Q: What does PBE give for ThGa₂ (space group No. 191)?
A: The computed bandgap is 0.00 eV.
When ThGa2 (Cc type, tetragonal, I41/amd) is measured, the band gap is 0 eV (a metal, no gap).